{"compound": "cubic MgO", "space_group": "Fm-3m", "system": "Ag substituting for Mg, charge -1, no free-carrier scattering", "method": "r2SCAN + T-matrix and Boltzmann transport", "remark": "this method missed its lab check on dopants that give free carriers; the defect's scattering is probably a little low", "defect density required to reduce the lattice thermal conductivity by 10% at room temperature [per cm³]": 2.4e+19, "defect density required to reduce the lattice thermal conductivity by 50% at room temperature [per cm³]": 3.7e+20}
{"compound": "otherwise clean silicon(001)-2×1, strained by −1.5% in-plane", "system": "reaction H* + H* → H2(g) (recombinative desorption) at neighbouring atoms of two dimers in one row (Si-H and Si-H), 2.29 nm² cell", "method": "transition-state theory on HSE06-D3(BJ)//r2SCAN+rVV10", "remark": "r2SCAN+rVV10 missed its lab check on barriers; a state with two lone dangling bonds may have a lower, spin-polarized form", "base-10 logarithm of the barrier-crossing rate constant in s⁻¹ at 400 °C": -1.4, "base-10 logarithm of the barrier-crossing rate constant in s⁻¹ at 600 °C": 2.0, "base-10 logarithm of the barrier-crossing rate constant in s⁻¹ at 800 °C": 4.1, "base-10 logarithm of the barrier-crossing rate constant in s⁻¹ at 1000 °C": 5.6}
{"compound": "As in place of one Si atom 0.3 Å below the Si-terminated C49-TiSi2(021) surface", "system": "axes a < c < b", "method": "r2SCAN+rVV10 on rescaled rev-vdW-DF2 geometries", "remark": "the same calculation in rev-vdW-DF2 missed its lab check on pure metals; the real surface would probably be partly covered by its own adatoms", "energy change on replacing one silicon atom with arsenic drawn from gaseous AsH3 less 3/2 H2, the removed atom going to solid silicon [eV]": -1.71, "segregation energy relative to the equivalent site 5.1 Å below the surface (negative if this site is favored) [eV]": -1.33}
{"compound": "Ga-segregated Cu(111)/Ru(0001) coincidence interface", "system": "one solute atom per 0.72 nm², matched at 13:12 surface cells, rotated by 16.1°, Ru strained by -2.7% and -2.7%", "method": "RPBE", "remark": "the same calculation in r2SCAN missed its lab check; an idealized interface, with no sites tried inside the Ru; the conductor would break within itself first", "effect of solute on work of separation, per solute atom, Rice-Wang (positive = cohesion-enhancing, negative = embrittling), Cu-side fracture surface carrying the solute [eV]": -0.06}